DFT results

DFT (PBEsol) run on Cd4ZnS4Se (space group R3m) finished: hole mass (harmonic mean over directions) = 0.268 m_e, shear modulus (Hill average) = 19.17 GPa, Young's modulus (Hill average) = 52.13 GPa, elastic constant C11 = 92.58 GPa, elastic constant C12 = 48.13 GPa
r2SCAN meta-GGA run on ordered Na0.5Li0.5O (space group P-6m2, No. 187) finished: hole mass (harmonic mean over directions) = 2.392 m_e
rev-vdW-DF2 run on NaIn2GaI4 (space group P2/m) finished: hole mass (harmonic mean over directions) = 0.268 m_e
mBJ run on Al2GeS (space group I-42d, No. 122) (remark: doubtful) finished: hole mass (harmonic mean over directions) = 0.643 m_e
r2SCAN meta-GGA run on MgZnCdSe3 (space group P1, No. 1) finished: hole mass (harmonic mean over directions) = 0.368 m_e, shear modulus (Hill average) = 19.86 GPa, Young's modulus (Hill average) = 53.15 GPa, Poisson's ratio (Hill average) = 0.338, longitudinal speed of sound in a polycrystal = 4.155 km/s
r2SCAN+rVV10 run on GaAl6P7 (space group I-4m2, No. 119) finished: hole mass (harmonic mean over directions) = 0.352 m_e
SG4 run on LiSr2AuO4 (space group P4/mmm, No. 123) finished: hole mass (harmonic mean over directions) = 1.267 m_e, shear modulus (Hill average) = 49.85 GPa, Young's modulus (Hill average) = 127.2 GPa, elastic constant C11 = 238.4 GPa, elastic constant C12 = 55.06 GPa
r2SCAN meta-GGA run on ordered LiMg0.5Hg0.5As (space group P-4m2, No. 115) finished: hole mass (harmonic mean over directions) = 0.132 m_e
r2SCAN meta-GGA run on In2GaAl3Sb6 (space group C222, No. 21) finished: hole mass (harmonic mean over directions) = 0.132 m_e
GLLB-SC run on Ba2ReH7 (space group Cm, No. 8) finished: hole mass (harmonic mean over directions) = 3.585 m_e
DFT-LDA run on Ca2BiSbO6 (space group R3) (remark: doubtful) finished: hole mass (harmonic mean over directions) = 1.951 m_e
r2SCAN-L run on RbMgSbI6 (space group P312, No. 149) (remark: doubtful) finished: hole mass (harmonic mean over directions) = 3.997 m_e
rVV10 run on W2SeS2Te (space group P1) (remark: doubtful: it relaxed to a cell whose proportions differ from the given one's by over 8%) finished: hole mass (harmonic mean over directions) = 0.928 m_e, shear modulus (Hill average) = 31.20 GPa, Young's modulus (Hill average) = 77.62 GPa, highest zone-centre vibration of the computed cell = 377.7 cm⁻¹, energy of mixing from W2S3Te and W2Se3Te in the Cm structure = 4.597 meV/atom, Poisson's ratio (Hill average) = 0.244
r2SCAN meta-GGA run on K2PoI6 (space group I4/m, No. 87) (remark: doubtful) finished: hole mass (harmonic mean over directions) = 0.924 m_e
MS-PBEl run on ZrPbO4 (space group I41/a, No. 88) finished: hole mass (harmonic mean over directions) = 3.092 m_e
r2SCAN+D3(BJ) run on Sb3GaS4Te2 (space group Cm, No. 8) finished: hole mass (harmonic mean over directions) = 0.467 m_e, shear modulus (Hill average) = 12.45 GPa, Young's modulus (Hill average) = 32.57 GPa, highest zone-centre vibration of the computed cell = 311.3 cm⁻¹, Poisson's ratio (Hill average) = 0.308